First-principles data

| Crystal | System | Theory | Remark | X-ray absorption onset E_onset at the O K edge (0.25 Mb criterion) [eV] | Spectral centroid Ec of the oxygen K-edge absorption in the range 528 to 548 eV [eV] | O K-edge XAS peak position (1st of 3 peaks) [eV] | Energy of the 2nd of 3 maxima in the oxygen K-edge X-ray absorption spectrum [eV] | Oxygen K-edge NEXAFS peak position (3rd peak out of 3) [eV] |
|---|---|---|---|---|---|---|---|---|
| a-In-Zn-O (cation ratio In:Zn = 1:5) | O atom (neighbours Zn at 1.89 Å (which has 3 O), Zn at 1.98 Å (4 O), Zn at 2.13 Å (4 O), Zn at 2.15 Å (4 O); 1.61 Å from the defect) at an O vacancy (charge +2; the missing O was bonded to 4 Zn; nearest metals Zn at 1.9 Å, Zn at 1.9 Å, Zn at 2.1 Å, Zn at 2.3 Å and Zn at 3.4 Å), 1 eV broadening, energy scale calibrated to ZnO's measured peak | r2SCAN with half a core hole | such values missed their lab check; a learned potential made the glass; includes a lasting rearrangement of the glass | 531.41 | 538.43 | 534.5 | 540.4 | 544.1 |